DFT results

1. SrZn₂ [Imma, #74]: DFT (r2SCAN) closest Zn–Zn contact distance 2.71 Å, shortest Sr–Zn distance 3.21 Å
2. NbFe3 [R-3m]: DFT (r2SCAN) 4d-projected electron count per Nb site in the occupied bands 4.3, niobium 4d band centre (filled states only, Fermi level at zero) -2.64 eV, 3d-projected electron count per Fe site in the occupied bands 6.8, iron 3d band centre (filled states only, Fermi level at zero) -2.69 eV